Calculations on Al2S3 (Cc, no. 9) (on the lattice of Al2Se3) with PBEsol yield a ⟨dNN⟩ of 2.251 Å and a mean first-shell distance at the S site of 2.306 Å. With PBEsol, we obtain for Fe2CoNiB4 (Pm, no. 6) (+5.4% shear strain between [001] and [010]) a ⟨dNN⟩ of 1.925 Å, a min. B–1NN distance of 1.765 Å and a distance from boron to the furthest atom in its first coordination sphere of 1.855 Å. With PBEsol, we obtain for RbNaH2O2 (Pm, no. 6) (-3% uniaxial strain along [001], other dimensions held) a ⟨dNN⟩ of 1.471 Å, a min. Rb–1NN distance of 2.733 Å and a distance from rubidium to the furthest atom in its first coordination sphere of 3.393 Å. Calculations on ordered Na0.25Li0.75H (Pmmm, no. 47) (+1.5% biaxial strain in the (100) plane, other dimensions held) with PBE yield a ⟨dNN⟩ of 2.071 Å, a min. Li–1NN distance of 2.011 Å and a distance from lithium to the furthest atom in its first coordination sphere of 2.216 Å. With PBEsol, we obtain for ordered ScTe0.5Se0.5 (R-3m, no. 166) (on the lattice of Bi2TeSe) a ⟨dNN⟩ of 3.049 Å and an average nearest-neighbor distance at the 6-coordinate Sc site of 3.124 Å. With PBE, we obtain for BaSrBi (Imm2, no. 44) (-3.6% biaxial strain in the (100) plane, other dimensions held) a ⟨dNN⟩ of 3.424 Å, a min. Bi–1NN distance of 3.364 Å and a distance from bismuth to the furthest atom in its first coordination sphere of 3.741 Å. Calculations on HfO2 (P-3m1, no. 164) (+1.8% shear strain between [11-20] and [0001]) with PBE+D3(BJ) yield a ⟨dNN⟩ of 2.098 Å, a min. Hf–1NN distance of 2.098 Å and a distance from hafnium to the furthest atom in its first coordination sphere of 2.099 Å. Calculations on LiCaSb (P4/nmm, no. 129) (+3% biaxial strain in the (001) plane, other dimensions held) with PBEsol yield a ⟨dNN⟩ of 2.978 Å, a min. Li–1NN distance of 2.874 Å and a distance from lithium to the furthest atom in its first coordination sphere of 3.320 Å. Calculations on a sheet of SnSSe with PBE yield a ⟨dNN⟩ of 2.654 Å, a thickness between the outermost atoms of 3.072 Å, an a of 3.779 Å and an average nearest-neighbor distance at the 6-coordinate Sn site of 2.669 Å. Calculations on Hf3Si3N8 (R3, no. 146) (on the lattice of Ge3Si3N8) with PBE yield a ⟨dNN⟩ of 1.843 Å and an average nearest-neighbor distance at the 4-coordinate Hf site of 2.070 Å. Calculations on Zn2GeSiN4 (Pc) (+1% biaxial strain in the (100) plane, other dimensions held) with PBE yield a ⟨dNN⟩ of 1.870 Å, a min. Zn–1NN distance of 2.050 Å and a distance from zinc to the furthest atom in its first coordination sphere of 2.138 Å. Calculations on a two-dimensional structure of ordered PbS0.75Se0.25 with rev-vdW-DF2 yield a ⟨dNN⟩ of 2.794 Å, a thickness between the outermost atoms of 8.854 Å, an a of 4.254 Å, a unit cell dimension b of 4.255 Å and a mean first-shell distance at the Pb site of 2.943 Å. With PBEsol, we obtain for ordered Cd0.25Zn0.75O (Cm, no. 8) (+2% biaxial strain in the (100) plane, other dimensions held) a ⟨dNN⟩ of 2.017 Å, a min. Cd–1NN distance of 2.172 Å and a distance from cadmium to the furthest atom in its first coordination sphere of 2.221 Å. With PBEsol, we obtain for tetragonal MoGe2 (+1% biaxial strain in the (001) plane, other dimensions held) a ⟨dNN⟩ of 2.671 Å, a min. Mo–1NN distance of 2.704 Å and a distance from molybdenum to the furthest atom in its first coordination sphere of 2.769 Å. With PBEsol, we obtain for ScInAlN3 (I4mm, no. 107) (+1.5% biaxial strain in the (001) plane, other dimensions held) a ⟨dNN⟩ of 2.075 Å, a min. N–1NN distance of 2.030 Å and a distance from nitrogen to the furthest atom in its first coordination sphere of 2.436 Å. Calculations on LaNiSi (I41md) (-3% biaxial strain in the (001) plane, other dimensions held) with LDA yield a ⟨dNN⟩ of 2.518 Å, a min. Ni–1NN distance of 2.285 Å and a distance from nickel to the furthest atom in its first coordination sphere of 2.294 Å.